Calculated properties

1. the reaction Al(N(CH3)2)Cl2* → AlCl2* + N(CH3)2* on Al-terminated Al3Ta(110): harmonic transition-state theory on RPBE//rev-vdW-DF2 log10(k_1/s⁻¹), forward step, T = 200 °C 2.3, log10(k_1/s⁻¹), forward step, T = 300 °C 4.3, log10(k_1/s⁻¹), forward step, T = 400 °C 5.7, log10 of the reverse reaction rate per site in s⁻¹ at unit coverages and 300 °C 7.8, log10 of the reactive sticking coefficient at 300 °C -1.3
2. amorphous indium gallium oxide with an atomic In:Ga ratio of 3:1, In atom (bonded to 6 O at 2.14 to 2.34 Å), undefected host, quenched structure no. 1: r2SCAN meta-GGA (remark: such values missed their lab check, which had only other elements; a learned potential made the glass) nuclear quadrupole interaction constant C_Q(¹¹⁵In) -140 MHz, asymmetry parameter η of the electric field gradient tensor 0.64
3. GaN (P63mc), ordered alloy with In on 1 of 2 Ga sites, wurtzite structure, neutral GaInN2 cell of symmetry P3m1, In fills whole (0001) planes, in tension along [0001], other stresses relaxed: HSE06 on r²SCAN geometries (remark: on a coarse k-mesh that may miss the band edges) band gap at the r2SCAN peak stress (highest occupied to lowest unoccupied level, zero if the solute adds carriers) 0.00 eV
4. gas-phase reaction [GaI]2 → 2 GaI: ωB97M-V//PBE0-D3(BJ) dissociation enthalpy ΔH at 298 K 65.1 kJ/mol, ΔG_r at 298 K and 1 bar 28 kJ/mol, ΔG_r at 500 K and 1 bar 1 kJ/mol, ΔG_r at 700 K and 1 bar -27 kJ/mol
5. gas-phase reaction BCl2(OMe) → BHCl2 + HCHO: r²SCAN-D4//PBE0-D3(BJ) (remark: not checked against measurements) H_TS − H_reactants at 298 K, single step 271.5 kJ/mol
6. Sc-substituted wurtzite GaN (25% cation-site substitution), (0001) film, +2% epitaxial strain, one Ga36Sc12N48 SQS supercell, single-domain state: DFT (PBEsol) (remark: the same calculation in r2SCAN+rVV10 missed its lab check) effective d33 of a film clamped by its substrate, along the film normal 9.65 pm/V
7. monoclinic HfO2 (P21/c), S on O's site next to interstitial H, charge +3, at a 3-fold site of O, C1 symmetry, local vibrational mode: the 2nd highest of 2, a bend or wag of H across its bond to O: r2SCAN meta-GGA change in harmonic vibrational frequency on ¹⁸O labelling of one ¹⁶O lying 0.98 Å from the H of the defect -2.9 1/cm
8. a-SiO2 with an OH site density of 4.1 sites/nm², MoOCl4 adsorbed on a full inhibitor layer of (dimethylamino)trimethylsilane (bound by SiMe3(NMe2) + H* → SiC3H9* + C2H7N; 2.8 per nm²), slab cell with a surface area of 1.45 nm²: HSE06-D3(BJ)//r²SCAN+rVV10 (remark: not checked against measurements; one patch of a glass that a learned potential made; the slab has a lower form) adsorption energy of the intact molecule, negative when bound -0.63 eV
9. vacancy-compensated Mg-doped Pca2₁ ZrO2, Mg on 3.12% of cation sites and vacancies on 1.56% of O sites, biaxially strained (0%) (001) film, single Zr31MgO63 SQS, coherent polarization reversal by exchange of the polar and nonpolar spacer layers: r2SCAN meta-GGA (remark: the same calculation in r2SCAN+rVV10 missed its lab check; real films switch at far lower fields) ideal coercive field from the steepest point of the switching energy profile, forward 8.3 MV/cm, homogeneous-switching coercive field from the path's steepest slope, backward 6.0 MV/cm
10. Ca/Si co-substituted wurtzite AlN with cation-site fractions of 16.7% Ca and 16.7% Si, (0001) film, biaxial strain ε = -2%, one quasi-random cation arrangement in an Al32Ca8Si8N48 cell: r²SCAN+rVV10 (remark: the same calculation in HSE06 missed its lab check) calculated E_gap (counting any defect levels) 3.05 eV
11. Si0.5Ge0.5(100)-(2×1), with one H on each dimer atom versus amorphous SiO2 with 4.1 OH per nm², initial uptake of tricarbonyl(trimethylenemethane)ruthenium after the inhibitor (dimethylamino)trimethylsilane (100 Pa; a layer with a one-molecule gap in each cell wherever it stays), precursor pressure of 10 Pa: transition-state theory on ωB97M-V//r²SCAN+rVV10 (no better than guessing on published processes) (remark: r2SCAN+rVV10 missed its lab check on sticking probabilities; first steps on ideal surfaces, not a film's selectivity; one patch of a glass that a learned potential made; the reference surface relaxed to a lower form; the slab has a lower form; this approach missed its lab check on selectivity; uptake on H-terminated SiGe is rough; uptake on SiO2 is rough) log10 of the uptake rate on H-terminated SiGe over that on SiO2 (150 °C) -2.9, log10 of the uptake rate on H-terminated SiGe over that on SiO2 (250 °C) -1.2
12. Ga2O3 (amorphous), O atom (bonded to 4 Ga at 1.85 to 2.15 Å), undefected host, quenched structure no. 2: r2SCAN meta-GGA (remark: such values missed their lab check; a learned potential made the glass) C_Q(¹⁷O) -1.82 MHz, asymmetry parameter η of the electric field gradient tensor 0.28
13. Sc3NiSi3 (scandium nickel silicide) (C2/m), r²SCAN geometry, b < a < c setting: LAK resistivity scaling figure of merit ρλ (constant-λ approximation, from orientation-averaged σ) 24.5 ×10⁻¹⁶ Ω m²
14. amorphous indium zinc oxide with an atomic In:Zn ratio of 1:5, Zn atom (bonded to 4 O; 3.59 Å from the defect) at an O vacancy holding one H (charge -1; as H on metal; the missing O was bonded to 4 Zn; nearest metals Zn at 1.8 Å, Zn at 1.9 Å, Zn at 2.2 Å, Zn at 2.8 Å and Zn at 3.4 Å): LAK on r²SCAN geometries (remark: such values missed their lab check; a learned potential made the glass; it may ionize in a larger cell; metals trap two of the electrons, and in HSE06 such forms are almost never as stable as charge +1) ⁶⁷Zn C_Q -15.8 MHz
15. α-Al2O3 (R-3c), Ga on Al's site, charge -2, Ga relaxed off the site, no free-carrier scattering, 1e20 defects/cm³: PBEsol (partly with r²SCAN force constants) + T-matrix and Boltzmann transport (remark: the same calculation in r2SCAN missed its lab check on dopants that give free carriers; the defect's scattering is probably a little low) mean phonon-defect scattering rate at 2 THz (force-constant perturbation only) 1.4 ns⁻¹, mean phonon-defect scattering rate at 3 THz (force-constant perturbation only) 7.4 ns⁻¹, mean phonon-defect scattering rate at 4 THz (force-constant perturbation only) 37 ns⁻¹, mean phonon-defect scattering rate at 6 THz (force-constant perturbation only) 200 ns⁻¹, mean phonon-defect scattering rate at 8 THz (force-constant perturbation only) 190 ns⁻¹, mean phonon-defect scattering rate at 12 THz (force-constant perturbation only) 240 ns⁻¹
16. reaction AlH(acac)* → Al(acac)* + H* on Co(0001), acac: acetylacetonate: r²SCAN+rVV10//rev-vdW-DF2 (remark: the same calculation in rev-vdW-DF2 missed its lab check) activation energy from the adsorbed reactant 0.06 eV